Simulation summary

According to HSE06 on r2SCAN geometries, Mn-substituted 3C-SiC (F-43m) at a doping level of 1.5×10²¹ atoms/cm³ (3.12% of Si lattice positions) (periodic array of neutral dopants, at the undoped r2SCAN lattice, no spin-orbit coupling) (remark: not checked against measurements) has a theoretical mean energy of the lowest majority-spin Mn d level in the gap above the valence band edge of 1.49 eV, a theoretical bottom of the lowest majority-spin Mn d level in the gap (above the valence band edge) of 1.49 eV, a theoretical top of the lowest majority-spin manganese d state in the gap, referenced to the valence band top of 1.49 eV, a filling of the lowest in-gap Mn d level (majority spin) of 100 % and a share on Mn of the lowest majority-spin Mn d level in the gap of 44 %.